First-principles data

- Zr3AlC2 MAX phase in P63/mmc, electrons: HSE06 with spin–orbit coupling Seebeck coefficient α for a doping density of 1e+18/cm³ at 600 K 9 uV/K, Seebeck coefficient α for a doping density of 1e+19/cm³ at 600 K 9 uV/K, Seebeck coefficient α for a doping density of 1e+20/cm³ at 600 K 9 uV/K, Seebeck coefficient α for a doping density of 1e+21/cm³ at 600 K 8 uV/K
- FeP4 in C2221, electrons: HSE06 with spin–orbit coupling Seebeck coefficient α for a doping density of 1e+18/cm³ at 600 K -632 uV/K, Seebeck coefficient α for a doping density of 1e+19/cm³ at 600 K -435 uV/K, Seebeck coefficient α for a doping density of 1e+20/cm³ at 600 K -252 uV/K, Seebeck coefficient α for a doping density of 1e+21/cm³ at 600 K -125 uV/K
- Ag2HgGeSe2S2 in Fmm2, holes: HSE06 with spin–orbit coupling Seebeck coefficient α for a doping density of 1e+18/cm³ at 600 K 679 uV/K, Seebeck coefficient α for a doping density of 1e+19/cm³ at 600 K 482 uV/K, Seebeck coefficient α for a doping density of 1e+20/cm³ at 600 K 292 uV/K, Seebeck coefficient α for a doping density of 1e+21/cm³ at 600 K 126 uV/K
- monoclinic CaSO4·2H2O in C2/c, free holes: HSE06 with spin–orbit coupling (remark: The holes are so heavy that they may hop rather than move in bands, which the calculation assumes) Seebeck coefficient α for a doping density of 1e+18/cm³ at 600 K 874 uV/K, Seebeck coefficient α for a doping density of 1e+19/cm³ at 600 K 676 uV/K, Seebeck coefficient α for a doping density of 1e+20/cm³ at 600 K 477 uV/K, Seebeck coefficient α for a doping density of 1e+21/cm³ at 600 K 279 uV/K
- CsVO3 in Pbcm, holes: HSE06 with spin–orbit coupling (remark: The holes are so heavy that they may hop rather than move in bands, which the calculation assumes) Seebeck coefficient α for a doping density of 1e+18/cm³ at 600 K 861 uV/K, Seebeck coefficient α for a doping density of 1e+19/cm³ at 600 K 662 uV/K, Seebeck coefficient α for a doping density of 1e+20/cm³ at 600 K 464 uV/K, Seebeck coefficient α for a doping density of 1e+21/cm³ at 600 K 265 uV/K
- TiGeTe6 in C2/m, holes: r2SCAN with spin–orbit coupling (remark: The undoped crystal's own electrons and holes change the coefficient by 10 μV/K or more up to 10¹⁹ per cm³ at 600 K and up to 10²⁰ at 900 K, and the second set's often at heavier doping and lower temperature too. Those values, of which some even have their sign reversed, hang on the gap, and on giving electrons and holes the same relaxation time. r2SCAN usually makes a gap too narrow. HSE06 gives these bands a gap of 0.48 eV) Seebeck coefficient α for a doping density of 1e+18/cm³ at 600 K 13 uV/K
- shimazakiite-4O (B2Ca2O5), electrons as charge carriers: HSE06 with spin–orbit coupling Seebeck coefficient α for a doping density of 1e+18/cm³ at 600 K -504 uV/K, Seebeck coefficient α for a doping density of 1e+19/cm³ at 600 K -308 uV/K, Seebeck coefficient α for a doping density of 1e+20/cm³ at 600 K -132 uV/K
- tetragonal Ba3Lu2O6 in I4/mmm, free holes: HSE06 with spin–orbit coupling Seebeck coefficient α for a doping density of 1e+18/cm³ at 600 K 791 uV/K, Seebeck coefficient α for a doping density of 1e+19/cm³ at 600 K 593 uV/K, Seebeck coefficient α for a doping density of 1e+20/cm³ at 600 K 397 uV/K, Seebeck coefficient α for a doping density of 1e+21/cm³ at 600 K 219 uV/K